Ti2Sn3S7Se3 [P3m1], under uniaxial strain of -0.75% in the [11-20] direction by r²SCAN+D3(BJ) (remark: doubtful) → lowest zone-center optical phonon frequency (negative if imaginary) 14.85 1/cm
α-quartz GeO2, biaxially strained by +3% in the (0001) plane by PET-OMAD-S (machine-learned potential) → lowest zone-center optical phonon frequency (negative if imaginary) 106.7 1/cm
AlB2-type HfB2 [P6/mmm], biaxially strained by +2.25% in the (10-10) plane by PET-MAD-S 1.6 (machine-learned potential) → lowest zone-center optical phonon frequency (negative if imaginary) 385.2 1/cm
SrPt3In2 [P6/mmm] by HSE06 → lowest zone-center optical phonon frequency (negative if imaginary) -51.03 1/cm